First-principles data

Crystal  Space group  Functional  Remark  Total magnetic moment per atom [μB/atom]
YCoSn  Pnma  r2SCAN+rVV10  -  0.00
rubidium tin bromide RbSnBr₃  No. 62  rev-vdW-DF2  -  0.00
RuAg₈Sb₇S₈  No. 1  r2SCAN+rVV10  the magnetic order is undecided  0.04
USb₂O₆  No. 12  r2SCAN+U+rVV10  -  0.00
Bi₂Ge₃S₆  No. 160  r2SCAN+rVV10  -  0.00
yttrium nickel silicide YNi₃Si₂  No. 12  r2SCAN  the magnetic order is undecided  0.05
Zn4Ta2O9  P-3c1  HSE06  -  0.00
BaTi2O5  Pnma  r2SCAN+U  -  0.00
V₆RuBiSr₄O₂₂  No. 1  r2SCAN  the magnetic order is undecided  0.03
huanghoite-(Ce) (BaCeC₂O₆F)  -  r2SCAN+rVV10  the magnetic order is undecided  0.09
molybdenum telluride MoTe  No. 176  r2SCAN+rVV10  -  0.00
yttrium indium sulfide YInS₃  No. 36  HSE06+D3  -  0.00
MnNi₅ intermetallic  No. 65  r2SCAN  -  1.17
calcium magnesium scandium oxide Ca₂₄Mg₇ScO₃₂  No. 69  r2SCAN0  -  0.00
barium strontium copper oxide Ba₇SrCu₂₄O₃₂  No. 69  r2SCAN+U  -  0.00
cobalt gallium nitride CoGa₃₅N₃₆  No. 156  r2SCANh  the magnetic order is undecided  0.06
BaPb2As2  R-3m  r2SCAN+rVV10  -  0.00
InZnPS  No. 160  HSE06+D3  -  0.00
barium copper zinc selenide BaCu₂ZnSe₃  No. 131  r2SCAN+rVV10  -  0.00
aluminum rhodium tungsten oxide Al₇RhW₁₂O₄₈  No. 1  r2SCAN  -  0.00
yttrium scandium zirconium oxide Y₁₅ScZr₁₆O₅₆  No. 166  r2SCAN  -  0.00
barium tin nitride Ba₃SnN  No. 194  r2SCAN  -  0.17
zinc beryllium selenide Zn₃BeSe₄  No. 215  r2SCAN+rVV10  -  0.00
LaPtAl intermetallic  No. 62  r2SCAN  -  0.00
Ba₃Zn₄ intermetallic  No. 63  r2SCAN+rVV10  -  0.00
PbTe₈Se₇O₃₂  No. 1  r2SCANh  -  0.00
CoSn₂ intermetallic  No. 12  r2SCAN  -  0.22
iron tin arsenide Fe₄₈Sn₁₅As  No. 42  r2SCAN  -  1.99
LiNdS₂O₈  No. 2  r2SCAN  4f moments left out  0.00
scandium nickel telluride Sc₄NiTe  No. 11  r2SCAN  the magnetic order is undecided  0.00
witherite (BaCO3)  Pnma  r2SCAN  -  0.00
Sc2CBi  P63/mmc  PBEsol  -  0.00